Simulation summary

low-density amorphous InGaZnO4 (4.75 g/cm³), O atom (bonded to 1 In and 2 Ga; 3.19 Å from the defect) at interstitial H (charge -1; as a hydroxyl; nearest metals Zn at 2.5 Å, In at 2.7 Å, In at 2.7 Å, Ga at 2.9 Å and Ga at 3.6 Å) by DFT (r2SCAN) (remark: not checked against measurements; a learned potential made the glass; it may ionize in a larger cell; metals trap two of the electrons, and in HSE06 such forms are almost never as stable as charge +1; without the cell's charged background, about 0.2 eV higher per unit of positive charge; with the core hole its sign may differ) => initial-state O 1s binding-energy shift (relative to its element's mean in the defect-free film) 0.41 eV, initial-state O 1s binding-energy shift (relative to the same atom without the defect) -0.02 eV